Computed values

We ran DFT-PBEsol on Al4PAsSb2 [Amm2] and found that its minimum optical phonon frequency ω_min at the Γ point (imaginary modes negative) is 50.18 cm^-1.

When Al [P6/mmm] is calculated with hybrid DFT (HSE06), the minimum optical phonon frequency ω_min at the Γ point (imaginary modes negative) is -79.22 cm^-1.

When 1T-TiTe2 [P-3m1] is calculated with vdW-DF2, the minimum optical phonon frequency ω_min at the Γ point (imaginary modes negative) is 88.94 cm^-1.

We ran DFT-PBEsol on Ga2In2AsSb3 [Pmm2] ((100) plane strained biaxially by +2%) and found that its minimum optical phonon frequency ω_min at the Γ point (imaginary modes negative) is 38.65 cm^-1.

When Al2Zn2O5 [Ima2] is calculated with SevenNet-l3i5 (machine-learned potential), the minimum optical phonon frequency ω_min at the Γ point (imaginary modes negative) is -85.40 cm^-1.

When Al2ZnSe4 [P-42m] (-0.75% uniaxial strain parallel to [110]) is calculated with DFT (r2SCAN), the minimum optical phonon frequency ω_min at the Γ point (imaginary modes negative) is 87.00 cm^-1, the average high-frequency dielectric constant is 5.699 and the directionally averaged long-wavelength refractive index is 2.387.

We ran hybrid DFT (HSE06) on MgSrBa [F-43m] and found that its minimum optical phonon frequency ω_min at the Γ point (imaginary modes negative) is 82.67 cm^-1.

We ran DFT-PBEsol on In2Ge2S7 [Fd-3m] and found that its minimum optical phonon frequency ω_min at the Γ point (imaginary modes negative) is -77.15 cm^-1.